Calculated properties

crystal, symmetry, case, method, result
Cd(C4H4N2)(SCN)2, "P21/m, no. 11", (001) slab, band alignment in G0W0 (on r2SCAN's bands), E_vac − E_VBM at the G0W0 level 7.12 eV; G0W0 electron affinity of the most stable surface 2.10 eV
InAsSe, Pnma, (001) surface, band alignment in G0W0 (on r2SCAN's bands), E_vac − E_VBM at the G0W0 level 5.89 eV; EA (G0W0) 4.55 eV; CBM energy above the H⁺/H₂ redox level at pH 7 (G₀W₀) -0.53 eV; depth of the G₀W₀ valence band maximum below the water oxidation level at pH 7 0.63 eV; lower of the G0W0 driving forces for HER and OER on the most stable facet at pH 7 -0.53 eV